DFT results

When SnPbSrO<sub>4</sub> in Cmcm (keeping the SrCaSnO<sub>4</sub> lattice) is calculated with HLE16, the calculated energy gap is 3.4 eV.